| compound | symmetry | case | method | peak n-type ZT at 900 K with the lattice thermal conductivity scaled from 300 K |
|---|---|---|---|---|
| Cd₃ZnS₄ | P4̄3m | - | derived from AMSET without the carriers' screening of phonons (r2SCAN's bands fitted to HSE06's, with spin-orbit coupling), and from the phonons' Boltzmann equation (r2SCAN+rVV10) | 0.153 |
| Lu2UO6 | P321 | temperature: 900, bands: hse06, carriers: electrons, doping: 19 | derived from AMSET without the carriers' screening of phonons (r2SCAN's bands fitted to HSE06's, with spin-orbit coupling), and from the phonons' Boltzmann equation (r2SCAN) | 0.013 |